First-principles data

a-HfO2 dosed with 0.8 HCl per nm², starting from the bare surface, recoil ejection of HfCl from the surface, 1.19 nm² cell, 0 K, initial velocity along the outward normal given to the whole HfCl unit, which is anchored by 5 Hf-O bonds and whose Hf sits 2.21 Å below the top atom by r2SCAN molecular dynamics (remark: not checked against measurements; may be off, as the trajectory didn't conserve energy well; a learned potential made the glass) => estimated asymptotic outward kinetic energy of HfClO2 for an initial recoil energy of 25.37 eV 0.05 eV
am-InGaZnO4 with a surface OH concentration of 6.9 per nm², surface O atom (bonded to Ga, and to Ga of the adsorbate; accepting an H bond from O; 0.6 Å below the adsorbate-free surface's top heavy atom) beside the adsorbed product of the step O-Ga(NMe2)2* + H2O → O-Ga(NMe2)(OH)* + HNMe2 (earlier: Ga(NMe2)3 monomer binds at O-H and loses NMe2 as HNMe2), at a coverage of 0.86/nm² by PBEsol ΔSCF on r2SCAN+rVV10 geometries (remark: its lab check passed, but had no case like this; one small patch, and a learned potential made the glass; the surface is metastable, as it has a lower form; the product may have lower forms) => O 1s BE (vs. E_vac of the adsorbate-free surface, one-point calibration to experiment) 535.06 eV, O 1s BE shift from the substrate signal 0.41 eV
Al(N(CH3)2)3* + Ti(CH3)Cl3* → Al(N(CH3)2)3Cl* + Ti(CH3)Cl2* on the Al-terminated Al3Ti(110) surface by RPBE//rev-vdW-DF2 => energy barrier measured from the isolated adsorbed reactants 1.35 eV
the aqueous cleavage of the Ti-N bond of Ti(OH)3-NH2 (a cluster model of the oxidised surface of a nitride of Ti) by H2O2 (keeping its O-O bond), 3 further explicit waters, etchant at 1 mol/L, a path on which the metal first binds the new group by ωB97M-V/SMD//B3LYP-D4 (remark: this method missed its lab check; includes the metal's uptake of water; the metal may hold too few waters) => electronic energy of the second transition state (2 hydrogen transfers) with respect to the isolated reactants -31.7 kJ/mol, E_elec(TS3, H transfer) − ΣE_elec(isolated reactants) -72.7 kJ/mol
substitutionally doped 2H-WSe2 (P63/mmc, Re on W, site fraction 12.5%, N_Re = 2.0×10²¹ cm⁻³), bulk layered crystal, periodic array of neutral dopants, at the undoped r2SCAN+rVV10 lattice, site symmetry mm2 by r2SCAN+rVV10 (remark: not checked against measurements; another form is close in energy, and other methods may prefer it) => avg. NN bond length at the Re atom 2.531 Å, minimum nearest-neighbour distance of Re 2.494 Å, maximum nearest-neighbour distance of Re 2.549 Å, off-site displacement of the rhenium atom 0.20 Å, average first-nearest-neighbor (1NN) distance at the host site prior to substitution 2.533 Å, average linear lattice strain if the cell were allowed to relax -0.082 %
Ge(100)-(2×1), with one H on each dimer atom, after adsorbing 1.6 O per nm², reaction H2O(g) → O(surface) + H2(g), 1.28 nm² cell by (RPA+rSE)@PBEsol//r2SCAN+rVV10 (remark: r2SCAN+rVV10 missed its lab check on metals; a rebuilt layer, which a real surface needn't reach) => mean energy change of the reaction on going from zero to this coverage -0.41 eV
gas-phase ligand exchange Pt(CH3)2(cod) + Al(N(CH3)2)3 → Pt(N(CH3)2)(CH3)(cod) + Al(N(CH3)2)2(CH3), cod: 1,5-cyclooctadiene by ωB97X-D3(BJ) => Pt-N bond length in the first product (bond formed by the reaction) 2.00 Å, Mayer bond order of the new Pt-N bond in the first product 0.74, Pt Hirshfeld charge (first product) 0.41 e, d(Al–C) of the new bond in the second product 1.95 Å, MBO(Al–C) for the new bond in the second product 1.10, Al Hirshfeld charge (product 2) 0.57 e
BiSbTe3 (P2/m), Sr on Bi's site, an ordered alloy by r2SCAN+rVV10 => Bader charge of the Sr atom in charge state -1 1.42 e